Computed values

- Si$_{0.5}$Ge$_{0.5}$(100)-(2 × 1) with singly H-capped dimer atoms and 3.3 × 10¹⁴ cm⁻² of added O, recoil ejection of SiHO from the surface, kick along the outward normal to the group SiHO as a whole with ligands that it shared with its neighbours, which has 1 Si-Ge, 1 Si-O and 1 O-Si bonds to the surface and whose Si lies 1.36 Å below the highest atom, 1.22 nm² cell at 0 K, one trajectory after a recoil of 11.79 eV: r2SCAN molecular dynamics surface-normal KE of SiHO at 7.86 fs 9.03 eV, surface-normal KE of SiHO at 16.75 fs 5.57 eV, surface-normal KE of SiHO at 28.75 fs 3.17 eV, surface-normal KE of SiHO at 43.75 fs 1.94 eV, surface-normal KE of SiHO at 63.25 fs 1.15 eV, surface-normal KE of SiHO at 88.75 fs 0.75 eV